Computed values

crystal & symmetry & theory & result & measured \\
\hline
Ir$_{4}$CoMn$_{3}$ & P-3m1, No. 164 & DFT (r2SCAN) & crystal density 15.09 g/cm3; E$_{compound}$ − E$_{competing}$ phases 123 meV/atom; cohesive energy of the solid 5.60 eV/atom; D(E$_{F}$) 0.67 per eV per atom & - \\
lithium iron(III) oxide (LiFeO$_{2}$) & P4$_{1}$2$_{1}$2, No. 92 & r2SCAN+U & crystal density 3.42 g/cm3 & LiFeO2 (cubic, Fm-3m): density 4.368 g/cm³ (single crystal) \\
Ti2Se5 & C2/m & r2SCAN+rVV10 & crystal density 5.06 g/cm3; E$_{compound}$ − E$_{competing}$ phases 19 meV/atom; cohesive energy of the solid 4.43 eV/atom & - \\
Zr$_{2}$LiS$_{3}$ & P6$_{3}$/mmc, No. 194 & DFT (r2SCAN) & crystal density 4.47 g/cm3; E$_{compound}$ − E$_{competing}$ phases 20 meV/atom; cohesive energy of the solid 5.41 eV/atom; D(E$_{F}$) 0.48 per eV per atom & - \\